Calculated properties

With r2SCAN+rVV10, we obtain for CaPtO<sub>3</sub>(110) on top of Si<sub>2</sub>N<sub>2</sub>O(110) a work of interfacial separation of 2.15 J m⁻², a shortest interatomic distance across the interface of 1.41 Å and an interface dipole Δ of -1.73 eV. Calculations on P41212 MgAs4(100) on Ia-3 Gd2O3(110) with r2SCAN+rVV10 yield a work of interfacial separation of 0.93 J m⁻², a shortest interatomic distance across the interface of 1.84 Å and an interface dipole Δ of 1.43 eV.